First-principles data

Formula	Space group	Case	Functional	Remark	Result	expt.
Ta2GaC MAX phase	P63/mmc	-	r2SCAN	-	ρ 13.01 g/cm³; ΔE vs. competing phases -11 meV atom⁻¹; cohesive energy of the solid 7.13 eV/atom; density of states at the Fermi level 0.38 per eV per atom	density 13.05 g/cm³ (theoretical density from lattice parameters)
tetragonal Mn3Ge	No. 139	-	r2SCAN	-	ρ 7.68 g/cm³; ΔE vs. competing phases -3 meV atom⁻¹; cohesive energy of the solid 3.55 eV/atom; density of states at the Fermi level 0.48 per eV per atom	-
In2GeSe4	No. 12	-	HSE06+D3	-	theoretical band gap E_g 0.5 eV	-
AlZr5	No. 65	-	r2SCAN	-	mean atomic volume 22 Å³ per atom	-
Nb6OsAl	Pm-3	-	r2SCAN	-	compression modulus 203 GPa	-
Ag4Ir3ReS8O32	No. 2	-	r2SCAN	the magnetic order is undecided	total magnetic moment per atom 0.0 Bohr magnetons per atom	-
Mn2Ru3Al6	I4/mmm	-	r2SCAN	-	mean atomic volume 14 Å³ per atom	-
AgGaSnTe4	I-4	-	r2SCAN+rVV10	-	total magnetic moment per atom 0.0 Bohr magnetons per atom	-
Li3BN2	P42/mnm	-	r2SCAN+rVV10	-	compression modulus 76 GPa	-
Ga2InN3	No. 36	-	HSE06 with spin-orbit coupling where it matters, averaged at 300 K, over all directions	-	average hole effective mass (HSE06) 1.38 m₀	-
Sc4SiS2	No. 63	-	r2SCAN+rVV10	-	ΔE_f -1.5 eV/atom	-
Ca4Sb2Te	No. 122	-	HSE06	-	theoretical band gap E_g 1.9 eV	-
Zn2Pd3Ba(11-21) surface	No. 191	-	r2SCAN	-	vacuum work function 3.4 eV	-
ZrZnCuTe3(10-1) surface	No. 12	-	r2SCAN	-	surface energy per unit area 0.3 J/m²	-
Ta11LiSi24	No. 5	-	r2SCAN	-	ρ 8.57 g/cm³; ΔE vs. competing phases 40 meV atom⁻¹; cohesive energy of the solid 5.98 eV/atom; density of states at the Fermi level 0.25 per eV per atom	-
Al2Hf5C3	No. 166	-	PBEsol	-	shear modulus 120 GPa; modulus of elasticity in tension 287 GPa	-
Zn2Pd2Ba	No. 139	-	r2SCAN+rVV10	-	ΔE_f -0.5 eV/atom	-
AlY3O	No. 221	-	r2SCAN+rVV10	-	shear modulus 56 GPa; modulus of elasticity in tension 140 GPa	-
alpha2-GaTi3	-	-	r2SCAN	-	theoretical band gap E_g 0.0 eV	-
CuAg2GeSe4	No. 121	neutral V_Ag center, Ag-rich	r2SCAN+rVV10	-	defect formation enthalpy ΔH_f 0.6 eV	-
AgPdTb2	No. 225	-	r2SCAN	-	shear modulus 26 GPa; modulus of elasticity in tension 72 GPa	-
Al2GaPd5(116) surface	No. 139	-	r2SCAN	-	vacuum work function 4.7 eV	-
Mg8ZnN6	P63/mcm	Au on Mg's site	the study of a defect (r2SCAN, against HSE06's band edges)	-	defect formation energy at mid-gap under the most favorable growth conditions 3.06 eV	-
Hf16Ba15GeO48	No. 160	-	PBEsol	-	ΔE_f -3.4 eV/atom	-
In2IrSr(041) surface	No. 63	-	r2SCAN	-	surface energy per unit area 0.9 J/m²	-
TaSi	No. 63	-	r2SCAN	-	ρ 11.49 g/cm³; ΔE vs. competing phases 140 meV atom⁻¹; cohesive energy of the solid 6.71 eV/atom; density of states at the Fermi level 0.47 per eV per atom	-
GdTlNa2Cl6	No. 4	-	an estimate of Ce³⁺'s light (r2SCAN+U ΔSCF and a learned potential's force constants, scaled to measurement)	-	estimated Ce³⁺ 5d–4f photoluminescence (PL) energy 3.49 eV	-
CaBe2N2	I4/mcm	-	HSE06	-	hole Fermi surface complexity factor (HSE06) 2.8; smallest principal hole effective mass (HSE06) 1.80 m₀; largest eigenvalue of the HSE06 hole effective mass tensor 5.04 m₀; minimum vertical separation between the two highest valence bands near the VBM (HSE06) 0.28 eV; assured valence-band Fermi surface complexity factor N_v*K* from HSE06 2.4; assured HSE06 hole DOS effective mass 2.92 m₀	-
α-lithium nitride	-	-	r2SCAN	-	ΔE_f -0.4 eV/atom	formation enthalpy -164 kJ/mol
Nb8Ta(301) surface	No. 139	slab: large	RPBE	-	RPBE ΔE_ads(*O) -2.14 eV	-
RhFe3	No. 194	-	r2SCAN	-	ΔE_f 0.0 eV/atom	-
Sb4O5Br2	No. 14	-	HSE06	-	theoretical direct band gap 3.65 eV	-